First-principles data

| Compound | Symmetry | Case | Method | Remark | Isotropic component of the tin-119 hyperfine tensor [MHz] | Anisotropic ¹¹⁹Sn hyperfine coupling constant b (A∥ = a + 2b) [MHz] |
|---|---|---|---|---|---|---|
| quartz (SiO2) | P3221 | Sn-for-Si substitution neighboring a S-for-O substitution, charge -1, spin 1/2, about C1 symmetry, nucleus: Sn with 3 O at 1.98 to 2.01 Å and 1 S at 2.49 Å, part of the defect and with the most spin | r²SCAN on HSE06 geometries | the isotropic part lacks core polarization | -13723 | -176 |
| rutile SnO2 | P42/mnm | In-for-Sn substitution neighboring an In-for-Sn substitution, charge 0, spin 1, about Cs symmetry, nucleus: Sn with 6 O at 2.01 to 2.13 Å, 2.13 Å from the atom with the most spin | HSE06 | the isotropic part lacks core polarization | 74.9 | 3.22 |
| zinc-blende SiGe | - | vacant Si site neighboring a Sn-for-Ge substitution, an ordered alloy, charge 0, spin 1, about C3v symmetry, nucleus: Sn with 3 Si at 2.69 to 2.70 Å, part of the defect, 3.12 Å from the atom with the most spin | PBEsol on HSE06 geometries | the ground state is unsure; probably depends on the cell's size; the isotropic part lacks core polarization | 59.4 | 1.30 |
| wurtzite ZnO | P63mc | Ag on Zn's site next to Sn on Zn's site, charge +2, spin 1/2, about C1 symmetry, nucleus: Sn with 5 O at 1.96 to 2.15 Å, part of the defect, 3.24 Å from the atom with the most spin | HSE06 | the isotropic part lacks core polarization | 26.7 | 0.60 |
| monoclinic HfO2 | - | W-for-Hf substitution neighboring a Sn-for-Hf substitution, charge -1, spin 1/2, about C1 symmetry, nucleus: Sn with 6 O at 2.06 to 2.39 Å, part of the defect, 3.43 Å from the atom with the most spin | r²SCAN on HSE06 geometries | this charge is never the stable one; may be spin-contaminated; the isotropic part lacks core polarization | 22815 | 79.2 |
| zinc-blende GaAs | F-43m | Sn-for-Ga substitution neighboring As on the Ga site, charge 0, spin 1/2, about Cs symmetry, nucleus: Sn with 4 As at 2.57 to 2.61 Å, part of the defect, 4.87 Å from the atom with the most spin | r²SCAN on HSE06 geometries | rough, as it's sensitive to the k-mesh; the isotropic part lacks core polarization | 2.32 | -3.30 |